trigonal Ta2Ti2Cu3 (space group P3m1) | r2SCAN | density of states within about 0.2 eV of the Fermi level 1.028 states/eV per atom
tetragonal Cu3AsTe4 (space group I-42m), +1.5% shear, axes [110] and [001] | rVV10 | density of states within about 0.2 eV of the Fermi level 0.392 states/eV per atom
cubic NbCu3 (space group Fm-3m) | r2SCAN | density of states within about 0.2 eV of the Fermi level 0.356 states/eV per atom | mean Fermi velocity 4.218 10⁵ m/s
monoclinic Ta4Pd3Au (space group Pm) | r²SCAN+SOC | density of states within about 0.2 eV of the Fermi level 0.641 states/eV per atom